According to r2SCAN, Sc5In in Cm, #8 has a mean net atomic charge of In from Bader analysis of -1.87 e. According to r2SCAN, AgBi6O4(AsO4)4 in P-1 has a mean net atomic charge of Ag from Bader analysis of 1.07 e, a mean net atomic charge of Bi from Bader analysis of 2.03 e, a mean net atomic charge of As from Bader analysis of 2.80 e and a mean net atomic charge of O from Bader analysis of -1.22 e. According to r2SCAN, CaNi9Zn2 in P4/mbm, #127 has a mean net atomic charge of Ca from Bader analysis of 1.36 e, a mean net atomic charge of Ni from Bader analysis of -0.21 e and a mean net atomic charge of Zn from Bader analysis of 0.27 e. According to r2SCAN, La2Ge in P-62m, #189 has a mean net atomic charge of La from Bader analysis of 0.98 e and a mean net atomic charge of Ge from Bader analysis of -1.96 e. At the r2SCAN level, Sc4AlGe7 in I-4m2 shows a mean net atomic charge of Sc from Bader analysis of 1.49 e, a mean net atomic charge of Al from Bader analysis of 0.69 e and a mean net atomic charge of Ge from Bader analysis of -0.95 e. According to r2SCAN, Y3NiHg2In3 in P-62m, #189 has a mean net atomic charge of Y from Bader analysis of 1.67 e, a mean net atomic charge of Ni from Bader analysis of -0.94 e, a mean net atomic charge of Hg from Bader analysis of -1.62 e and a mean net atomic charge of In from Bader analysis of -0.28 e. According to r2SCAN, La5Mg4Zn4 in I4/m, #87 has a mean net atomic charge of La from Bader analysis of 0.95 e, a mean net atomic charge of Mg from Bader analysis of 0.99 e and a mean net atomic charge of Zn from Bader analysis of -2.18 e. According to r2SCAN, YAuSnS3 in Pnma, #62 has a mean net atomic charge of Y from Bader analysis of 2.05 e, a mean net atomic charge of Au from Bader analysis of -0.03 e, a mean net atomic charge of Sn from Bader analysis of 1.15 e and a mean net atomic charge of S from Bader analysis of -1.06 e. According to r2SCAN, ScGa2AlS6 in C2/c has a mean net atomic charge of Sc from Bader analysis of 1.89 e, a mean net atomic charge of Ga from Bader analysis of 1.36 e, a mean net atomic charge of Al from Bader analysis of 2.37 e and a mean net atomic charge of S from Bader analysis of -1.16 e. According to r2SCAN, RbO2H2F in P-421m, #113 has a mean net atomic charge of Rb from Bader analysis of 0.91 e, a mean net atomic charge of O from Bader analysis of -0.68 e, a mean net atomic charge of H from Bader analysis of 0.65 e and a mean net atomic charge of F from Bader analysis of -0.83 e. According to r2SCAN+rVV10, C6H16N4O6 in P21/c has a mean net atomic charge of C from Bader analysis of 0.18 e, a mean net atomic charge of H from Bader analysis of 0.18 e, a mean net atomic charge of O from Bader analysis of -0.58 e and a mean net atomic charge of N from Bader analysis of -0.12 e. At the r2SCAN level, Ta2P in Pnnm, #58 shows a mean net atomic charge of Ta from Bader analysis of 0.82 e and a mean net atomic charge of P from Bader analysis of -1.63 e.